Computed values

crystal	symmetry	functional	formation energy [eV/atom]
CsNa2As	Fm-3m	RPA@r2SCAN	-0.44
chalcopyrite MgGeP2	-	GAM	-0.12